Simulation summary

r2SCAN+SOC gives a neutral Sb-on-Ti antisite in Zr3TiSb2As2 in P3m1 (32-atom cell) an electronic DOS in a window of about ±0.4 eV centered on the Fermi energy of 0.396 states/eV per atom. HSE gives a neutral aluminum-on-silver antisite defect in tetragonal AgAlBaGe2 in I-4m2, #119 (25 atoms/cell) an electronic DOS in a window of about ±0.4 eV centered on the Fermi energy of 0.306 states/eV per atom.